| Formula | Symmetry | Method | Bulk modulus [GPa] |
|---|---|---|---|
| orthorhombic CoNiB | Fmmm | MACE-MPA-0 (machine-learned potential) | 242 |